Task: estimate the rev-vdW-DF2 result for BaSrSbI (R3m).
Answer: formation energy per atom -1.5 eV/atom

Q: What does TPSS give for ordered Ba0.5Sr0.5RuO3 (#156)?
A: The near-Fermi-level density of states (DOS, window half-width ≈ 0.2 eV) is 0.699 states/eV per atom.

Q: What does HSE12 give for Au4CoGa (Cmmm)?
A: The volume is 16 Å^3/atom.

Task: estimate the r²SCAN result for SrTaNO2 (Pmc21) (+2% uniaxial strain along [010]) (remark: doubtful: two programs disagree under PBEsol).
Answer: optical constant k at λ = 193 nm 1.339

Q: What does PBEsol give for CsLaCdTe3 (#63) (+1.5% uniaxial strain along [100])?
A: The strain energy E_s is 0.945 meV/atom and the uniaxial stress (tension positive) is 0.553 GPa.

Task: estimate the r²SCAN result for ordered Mg0.5Cd0.25Hg0.25Te (#82) (+3% biaxial strain in the (001) plane).
Answer: m_e* 0.14 m0

Q: What does HSE06 give for antifluorite Mg2Ge (#225)?
A: The volume is 22 Å^3/atom.

Task: estimate the PBEsol result for ZnHgV2O7 (#5) (C2 order with 33% unlike pairs).
Answer: volume 14 Å^3/atom

Task: estimate the r²SCAN result for Ba3Ag3AuIn2 (#8) (-0.5% biaxial strain in the (100) plane).
Answer: lattice parameter a 12.26 angstrom, lattice constant b 4.958 angstrom, c lattice constant 9.539 angstrom, density 7.118 g cm⁻³, mean NN distance 3.033 angstrom and shortest Ag–neighbor distance in the first coordination shell 2.819 angstrom

Task: estimate the r²SCAN result for Ti4PbSiN2 (#187) (on the lattice of Ti4SnSiN2).
Answer: K_0 177 GPa

Q: What does TPSS give for B2 W0.5Mo0.5 (+1% biaxial strain in the (001) plane)?
A: The near-Fermi-level density of states (DOS, window half-width ≈ 0.2 eV) is 0.520 states/eV per atom, the mean magnitude of the group velocity on the Fermi surface is 6.254 10⁵ m/s, the strain energy E_s is 5.412 meV/atom and the mean biaxial stress (tension positive) is 5.599 GPa.

Task: estimate the PBEsol result for ZrFe2Pd9 (#123).
Answer: density 11.01 g cm⁻³, mean NN distance 2.709 angstrom, lattice parameter a 3.884 angstrom, c lattice constant 11.61 angstrom and average nearest-neighbor distance at the 12-coordinate Fe site 2.723 angstrom